First-principles data

The reaction C5H13O3Si* + H* → C5H14O3Si at a full inhibitor layer of trimethoxy(propyl)silane (bound by Si(nPr)(OMe)3 + H* → SiC5H13O2* + CH4O; 2.8 per nm²) on a-SiO2 slab with 4.1 surface OH per nm² (1.45 nm² cell) was studied in transition-state theory on optB88-vdW//r2SCAN+rVV10 (remark: r2SCAN+rVV10 missed its lab check on layers' densities and losses; a higher saddle may lie on the way; one patch of a glass that a learned potential made; the loss may only thin the layer; the slab has a lower form; with estimated vibrations), where its log10 of the net rate per site in s⁻¹, ignoring competing reactions (150 °C) equals -28.0, its log10 of the net rate per site in s⁻¹, ignoring competing reactions (250 °C) equals -20.2, its log10 of the net rate per site in s⁻¹, ignoring competing reactions (350 °C) equals -15.0 and its log10 of the net rate per site in s⁻¹, ignoring competing reactions (450 °C) equals -11.2.

The reaction N-H* + SiH3(NiPr2) → N-SiH2(NiPr2)* + H2 (SiH3(NiPr2) = (diisopropylamino)silane) on amorphous Si3N4 film surface with NH2 and NH site densities of 4.3 and 4.3 nm⁻², respectively (1.16 nm² cell, gas at 10 Pa) was studied in transition-state theory on rev-vdW-DF2//r2SCAN+rVV10 (remark: this method missed its lab check on sticking probabilities; a lower path may exist; its edge-sharing tetrahedra may be unusually reactive; one patch of a glass that a learned potential made; the slab has a lower form; with estimated vibrations), where its log10 of the net rate per site in s⁻¹, ignoring competing reactions (150 °C) equals -10.8, its log10 of the net rate per site in s⁻¹, ignoring competing reactions (250 °C) equals -9.3, its log10 of the net rate per site in s⁻¹, ignoring competing reactions (350 °C) equals -8.3 and its log10 of the net rate per site in s⁻¹, ignoring competing reactions (450 °C) equals -7.6.